Simulation summary

[DFT-PBEsol] MgAgZn2Te4 in Ama2, no. 40: lowest optical phonon at the zone centre (negative if imaginary) = 31.57 cm⁻¹
[DFT-HSE06] Pd3Al in P63/mmc: density of states within about 0.2 eV of the Fermi level = 0.288 states/eV per atom, elastic constant C11 = 221.5 GPa, elastic constant C12 = 150.2 GPa, elastic constant C13 = 135.2 GPa, elastic constant C33 = 275.8 GPa, elastic constant C44 = -6.84 GPa
[PET-OMat-S (machine-learned potential)] ZnIr2Ge in Fm-3m, no. 225: bulk modulus = 209 GPa
[DFT-r2SCAN] MoRh8 in I4/mmm, no. 139, (001)-plane biaxial strain: -1%: lattice constant a = 8.023 Å, lattice constant c = 3.853 Å, density = 12.31 g/cm³, mean distance to the nearest neighbour = 2.640 Å, shortest distance from Mo to its first shell of neighbours = 2.656 Å, longest distance from Mo to its first shell of neighbours = 2.673 Å